Computed values

We ran PET-MAD-S 1.6+D3(BJ) (machine-learned potential) on InSiS3 (space group P-31m, No. 162) and found that its average volume per atom is 21.6 Å³/atom.